## solid Er(C14H26NO2)3 (C14H26NO2 has SMILES COCCN=C(C=C([O-])C(C)(C)C)C(C)(C)C), P21/c phase, molecular solid, 4 formula units in each primitive cell
rev-vdW-DF2 results
mean Er-O bond length: 2.295 Å
mean Er-N bond length: 2.420 Å
closest approach of hydrogen atoms in different molecules: 2.08 Å
nearest O–H distance between neighboring molecules: 2.46 Å
closest approach of carbon atoms in different molecules: 3.31 Å

## solid Er(C2H12B2N)3(thf) (C2H12B2N has SMILES [BH3-][N+]([BH3-])(C)C), molecular crystal, space group Pca21, 8 formula units per primitive cell, an ordered model of a disordered crystal
rev-vdW-DF2 results
mean Er-O bond length: 2.422 Å
mean Er-B bond length: 2.761 Å
closest approach of hydrogen atoms in different molecules: 1.91 Å
nearest C–H distance between neighboring molecules: 2.73 Å
nearest B–H distance between neighboring molecules: 2.89 Å